Simulation summary

BC on the Si-terminated (111) surface of C54-phase TiSi₂ | rev-vdW-DF2 | net Bader charge on the adsorbate: -2.37 e | work function change on adsorption (one adsorbate per 1.36 nm²): 0.02 eV | highest harmonic wavenumber of the adsorbate: 975 cm-1
Si-terminated hexagonal MoSi₂(101̄1) with adsorbed SiI₃OH | optB88-vdW//rev-vdW-DF2 (remark: the same calculation in rev-vdW-DF2 missed its lab check on binding energies) | harmonic free energy of adsorption at 10 Pa (200 °C): 0.50 eV | harmonic free energy of adsorption at 10 Pa (300 °C): 0.78 eV | harmonic free energy of adsorption at 10 Pa (400 °C): 1.07 eV
3C-silicon carbide, Li_Si | HSE | distance from the Li atom to its nearest neighbour, C (charge +1): 2.10 Å | displacement of the Li atom from the lattice site (charge +1): 0.09 Å | distance from the Li atom to its nearest neighbour, C (charge 0): 2.08 Å | displacement of the Li atom from the lattice site (charge 0): 0.01 Å | distance from the Li atom to its nearest neighbour, C (charge -1): 1.99 Å | displacement of the Li atom from the lattice site (charge -1): 0.06 Å
single Cd adatom on suspended graphene containing a H-passivated divacancy, one H on each of its 4 edge atoms | RPBE on r²SCAN+rVV10 geometries (remark: not checked against measurements) | barrier to pass through the sheet from where it lands: 4.24 eV
wurtzite GaN with Gd on 8.33% of the cation sites, stress-free, one quasi-random Ga44Gd4N48 cell, lowest unconstrained path found for polarization reversal in 48 formula units | HSE06 on r²SCAN+rVV10 geometries (remark: not checked against measurements) | switching barrier: 90.2 meV per formula unit
interstitially incorporated Zn in amorphous Si₄O₅N₂, Fermi level in the centre of the gap | DD-PBE0 on r²SCAN geometries (remark: not checked against measurements; a learned potential made the glass; no lower charge was tried) | most stable charge state: 0.00 e
BHCl₂(ads) → BHCl(ads) + Cl(ads) on the Ir(111) surface | harmonic transition-state theory on rev-vdW-DF2 (remark: this method missed its lab check on barriers) | log10 of the forward rate constant in s⁻¹ (200 °C): 11.7 | log10 of the forward rate constant in s⁻¹ (300 °C): 12.0 | log10 of the forward rate constant in s⁻¹ (400 °C): 12.1 | log10 of the backward rate constant in s⁻¹ (300 °C, per site at unit coverages): 7.9 | log10 of the reaction probability per collision from the gas (300 °C): 0.0
Hf₀.₅Zr₀.₅O₂:Ba (3.12 cat%) in the monoclinic P21/c phase with compensating V_O on 1.56% of sites, lattice-matched to the polar phase's (001) plane under -1% biaxial strain, own minimum-energy orientation, cation disorder from a single Zr₁₆Hf₁₅BaO₆₃ SQS | r²SCAN+rVV10 (remark: not checked against measurements) | mean static permittivity (at fixed strain): 18.3 | static permittivity normal to the film (at fixed strain, with its long axis along the film's normal and its twofold axis in the film's plane): 15.9 | mean optical permittivity: 4.76 | lowest principal static permittivity (at fixed strain): 15.4 | middle principal static permittivity (at fixed strain): 19.7 | highest principal static permittivity (at fixed strain): 20.0
electron-impact dissociative attachment of RuBr(CO)₂ gas forming Ru(CO)₂ and Br⁻ | ωB97M-V//ωB97X-D3(BJ) (remark: not checked against measurements) | thermochemical threshold energy at 0 K: 0.19 eV
gas-phase electron-impact dissociative ionization RuO₄ + e⁻ → O⁺ + RuO₃ + 2e⁻ | B2GP-PLYP-D3(BJ)//ωB97X-D3(BJ) (remark: not checked against measurements) | thermochemical threshold energy at 0 K: 18.09 eV
C substituting for Si at the (211) twin boundary in C11b WSi2, substituting on the most compressed Si site, one solute atom per 0.85 nm² | r²SCAN (remark: not checked against measurements) | segregation energy from a substitutional site in bulk WSi2 (negative if bound): -1.85 eV
adsorbate-free Co(0001), F atom (in F4S; bonded to S; F-S 1.55 Å; one of 2 alike) of reacted SF6 (split into F4S (on Co) and 2 × F (on Co)), areal coverage of 1.19 per square nanometer | r²SCAN+rVV10 (remark: other products may be lower) | height above the adsorbate-free surface's top heavy atom: 4.1 Å
bond-breaking step that turns adsorbed AlCl3I into adsorbed AlCl2I plus chlorine adatom on Al/Sc-terminated Al3Sc(111) | harmonic transition-state theory on optB88-vdW//rev-vdW-DF2 (remark: the same calculation in rev-vdW-DF2 missed its lab check on barriers) | log10 of the forward rate constant in s⁻¹ (200 °C): 10.0 | log10 of the forward rate constant in s⁻¹ (300 °C): 10.4 | log10 of the forward rate constant in s⁻¹ (400 °C): 10.7 | log10 of the backward rate constant in s⁻¹ (300 °C, per site at unit coverages): 4.0
the gas-phase reaction LaBr2 → LaBr + Br | a collision-limit estimate on CCSD(T)//PBE0-D3(BJ) (remark: not checked against measurements; a ground state's spin is unsure) | log10 of an upper bound on the high-pressure rate constant in s⁻¹ (200 °C): -31.9 | log10 of an upper bound on the high-pressure rate constant in s⁻¹ (300 °C): -23.7 | log10 of an upper bound on the high-pressure rate constant in s⁻¹ (400 °C): -17.9
reaction MoO₂Cl₂* + SiI₃* → MoO₂Cl* + SiClI₃* on the Si-terminated Mo₃Si(110) surface | r²SCAN+rVV10//rev-vdW-DF2 (remark: the same calculation in rev-vdW-DF2 missed its lab check; close to its periodic image, so may depend on the cell's size; further bonds break past the saddle) | activation barrier from the separately adsorbed reactants: 0.91 eV
the gas-phase reaction TiMe3 → TiMe2 + Me | a collision-limit estimate on r²SCAN-D4//PBE0-D3(BJ) (remark: not checked against measurements) | log10 of an upper bound on the high-pressure rate constant in s⁻¹ (200 °C): -10.8 | log10 of an upper bound on the high-pressure rate constant in s⁻¹ (300 °C): -5.8 | log10 of an upper bound on the high-pressure rate constant in s⁻¹ (400 °C): -2.3